Cu8PtCo2 [C2/m, #12] was studied in r²SCAN, where its volume equals 11.9 Å3/atom.

Within LDA, Tl2PdF3I [Amm2] (remark: doubtful: it includes the strain energy of another functional's geometry) is found to have a formation energy of -1.31 eV atom⁻¹.

Within SevenNet-0 (machine-learned potential), chalcopyrite GaCuSe2 (biaxially strained by +1.6% in the (110) plane, cell otherwise fixed) is found to have an energy relative to the unstrained structure of 4.573 meV/atom and a mean in-plane normal stress in the tension-positive convention of 1.954 GPa.

Sr2HfTiSe6 [P4mm] (at 1 GPa) was studied in SCAN, where its calculated bandgap equals 0.00 eV.

RhCo6Pt [P4/mmm] was studied in r2SCAN-L, where its total magnetic moment per atom equals 1.50 μB/atom.

Within r²SCAN, HgCdSeTe [R3m] is found to have a volume of 32.4 Å3/atom.

AlFe3U2 [P63/mmc, #194] was studied in r²SCAN (remark: doubtful), where its electronic density of states near the Fermi level (within about 0.4 eV) equals 1.219 states/eV per atom, its DOS spin polarization near EF equals -34.74 %, its polycrystalline shear modulus in the Voigt-Reuss-Hill approximation equals 30.31 GPa, its E_VRH equals 83.08 GPa, its elastic constant C11 equals 143.2 GPa and its elastic constant C12 equals 120.3 GPa.

Co [R-3m, #166] was studied in r²SCAN, where its total magnetic moment per atom equals 1.76 μB/atom. As measured, Co (P63/mmc) has a saturation moment per atom of 1.7 μB (0 K).

Pb2ZnMg3S4Se2 [P1, #1] (+1.5% biaxial strain parallel to (001)) was studied in r²SCAN (remark: doubtful), where its harmonic mean of the directional hole effective masses equals 1.352 m_e.

Within r²SCAN, CdNbPt2 [P4/mmm] (on the lattice of MgNbPt2) is found to have an average nearest-neighbor distance ⟨dNN⟩ of 2.772 Å and a mean bond length between the Cd site and its 12 nearest neighbours of 2.841 Å.

Ta2LaKO6 [Fm-3m, #225] was studied in optB88-vdW, where its electronic density of states near the Fermi level (within about 0.2 eV) equals 0.300 states/eV per atom.

CdHg4SeTe4 [Imm2] (-3% biaxial strain in the (001) plane) was studied in r2SCAN+rVV10, where its energy relative to the unstrained structure equals 7.396 meV/atom and its mean in-plane normal stress in the tension-positive convention equals -1.210 GPa.

Ti5Ge [Cmmm, #65] was studied in r²SCAN, where its formation energy equals -0.28 eV atom⁻¹.

IrBa3O6 [Fm-3m, #225] was studied in TPSS, where its total magnetic moment per atom equals 0.30 μB/atom.

Within rVV10, C4H9Sb7 [P21/m, #11] (remark: doubtful: the cells may differ in a second way, such as a distortion that only some of them made, so their differences needn't come from the stated change) is found to have a volume of 18.7 Å3/atom.

ZnCd7S6Se2 [P3m1, #156] was studied in PBEsol, where its formation energy equals -0.61 eV atom⁻¹.